{"formula": "β-Si3N4(0001) with 6.0 NH2 and 6.0 NH per nm²", "case": "gain peak (mostly the N-H stretch of hydrogen-bonded NH bonded to two Si; the lower in wavenumber of 2 such) in the infrared difference spectrum (after less before, reacting groups only, field normal to the surface, 20 cm-1 line width) of the step N-H* + Si(nPr)Cl3 → N-Si(nPr)Cl2* + HCl, 1.5 nm² cell", "xc": "r²SCAN+rVV10", "remark": "not checked against measurements; the product may have lower forms", "height-matched single-line IR intensity gained per simulation cell [km/mol]": 110}